Formula & Space group & Theory & E$_{coh}$ [eV/atom] \\
\hline
Cu$_2$MnIn & Fm-3m & r2SCAN+rVV10 & 3.66 \\